Computed values

We ran WC on tantalum iron sulfide (Ta4FeS8) (F-43m, cubic) and found that its net magnetization is 0.32 Bohr magnetons per atom.